Simulation summary

r2SCAN run on monoclinic NaCoNbSe₃ in P2₁/m finished: number of 3d electrons per cobalt atom in filled states = 7.8, occupied Co 3d band center relative to the valence band maximum = -2.31 eV, number of 4d electrons per niobium atom in filled states = 4.1, occupied Nb 4d band center relative to the valence band maximum = -3.28 eV, number of 4p electrons per selenium atom in filled states = 4.6, occupied Se 4p band center relative to the valence band maximum = -3.69 eV
r2SCAN run on Zr3Rh9Sn3Si2 in P-62m finished: CIE L* = 76, CIELAB a* = -1, b* = 1, chroma (C*_ab) = 1
r2SCAN run on CrPtB in Cmcm finished: net magnetization = 0.00 μ_B/atom
r2SCAN run on CuO in I4/m finished: conduction-band effective mass parallel to the ab plane = 1.4 m_e, electron effective mass along the c axis = 0.99 m_e